formula	symmetry	system	functional	remark	surface energy [J/m²]
ScZnAlO4 (11-20)	R3m, #160	6.4 Å film	DFT (PBE)	doubtful: it includes the strain energy of another functional's geometry	1.24
Y2Sc2Si3	P-6m2	(11-20) surface, 9.4 Å film	r2SCAN meta-GGA	doubtful: it includes the strain energy of another functional's geometry	1.09
C49 TiSi2 (001)	-	5.3 Å film	r2SCAN meta-GGA	doubtful: it includes the strain energy of another functional's geometry	1.79
SiPb	P63mc	(10-10) surface, 7.7 Å film	SevenNet-0 (machine-learned potential)	-	0.41
MgCuAl2	Cmcm	(001) surface, 3.6 Å film	DFT (PBEsol)	-	1.61
InAlO3 (100)	C2/m, #12	6.3 Å film	DFT (PBEsol)	-	0.46
CuAl2-type Ta2Ni (101)	-	9.6 Å film	DFT (PBE)	-	2.71
α-ZrSi (010)	-	7.5 Å film	rVV10	doubtful: it includes the strain energy of another functional's geometry	1.94
HfPtSi (010)	Pnma, #62	3.9 Å film	DFT (PBE)	doubtful: it includes the strain energy of another functional's geometry	2.05
YScInN3 (11-20)	P3m1, #156	10.1 Å film	DFT (PBE)	-	1.85
GaAlP2	P3m1	(11-20) surface, 3.8 Å film	r2SCAN meta-GGA	-	0.73
GaPO4 (100)	I-4, #82	9.9 Å film	DFT (PBE)	doubtful: it includes the strain energy of another functional's geometry	0.85
CdNiSe2 (11-20)	R3m, #160	4.1 Å film	PET-OMat-S (machine-learned potential)	-	0.27
Si5C3 (010)	Cm, #8	6.4 Å film	non-SCC DFTB (tight binding)	-	1.18
Mn2Sb (100)	P4/nmm, #129	9.7 Å film	DFT (PBEsol)	not the ground state; doubtful: the cells may differ in a second way, such as a distortion that only some of them made, so their differences needn't come from the stated change	1.54
Ir (001)	-	15.3 Å film	DFT (PBEsol)	-	3.26
HfPdSi (001)	Pnma, #62	3.8 Å film	DFT (PBE)	doubtful: it includes the strain energy of another functional's geometry	2.16
Li2TiO3 (010)	Immm, #71	5.9 Å film	rigid-ion Morse (force field)	-	1.26
C54 TiGe2 (001)	-	11.0 Å film	DFT (PBE)	-	1.50
wurtzite ZnO	P63mc	(10-10) surface, 11.4 Å film	DFT-LDA	-	1.17
WMoC	P3m1	(11-20) surface, 7.6 Å film	PET-MAD-S 1.6 (machine-learned potential)	-	3.40
GeSiO4	I41md	(110) surface, 6.5 Å film	r2SCAN meta-GGA	doubtful: it includes the strain energy of another functional's geometry	1.25
Ta6CN5	Amm2	(010) surface, 4.6 Å film	RPBE	doubtful: it includes the strain energy of another functional's geometry	3.16
CaNi2As2 (100)	I4/mmm, #139	8.2 Å film	DFT (PBE)	-	0.90
PbCdSSe (11-20)	R3m, #160	6.1 Å film	PET-MAD-S 1.6 (machine-learned potential)	-	0.38
SrCaSi (010)	Pnma, #62	4.9 Å film	r2SCAN meta-GGA	doubtful: it includes the strain energy of another functional's geometry	0.62
AuInAsCl (100)	Pmn2_1, #31	4.1 Å film	SevenNet-l3i5 (machine-learned potential)	-	0.07
IrO2	P42/mnm	(100) surface, 6.8 Å film	DFT (PBE)	-	1.89
hcp Ru	P63/mmc	(10-10) surface, 9.3 Å film	LDA (VWN)	doubtful: it includes the strain energy of another functional's geometry	3.60
Sr2ScVO6	I4/m	(100) surface, 11.1 Å film	DFT-LDA	doubtful: it includes the strain energy of another functional's geometry	1.29
monoclinic WP2 (100)	-	7.4 Å film	DFT (PBE)	-	1.54
Hf6CN5 (100)	C2/m, #12	13.5 Å film	PET-OMat-S (machine-learned potential)	-	1.03